compound & system & theory & remark & ¹⁷O quadrupole coupling constant (C_Q) [MHz] \\
\hline
a-InGaZnO$_{4}$ (cooling rate 270 K/ps) & O atom (bonded to 3 In; 3.35 Å from the defect) at an O vacancy (charge +2; the missing O was bonded to 1 In and 2 Zn; nearest metals Zn at 2.6 Å, Zn at 2.7 Å, In at 3.1 Å, Zn at 3.5 Å and Ga at 3.6 Å) & LAK on r2SCAN geometries & such values missed their lab check; a learned potential made the glass; includes a lasting rearrangement of the glass & 5.11 \\